First-principles data

Sc$_{3}$Ru$_{2}$Al [P4/mmm] | DFT-PBEsol | phonon-limited resistivity at 300 K 9.8 μΩ cm
shcherbinaite (divanadium pentoxide), biaxial ε$_{∥}$ = +3%, (100) plane | DFT-r2SCAN | lowest optical phonon at the zone centre (negative if imaginary) 69.86 cm⁻¹ | mean electronic relative permittivity 4.812 | long-wavelength refractive index (mean over directions) 2.194; vs experimental value: unstrained V2O5 (Pmmn): electronic permittivity = 4, refractive index = 2.42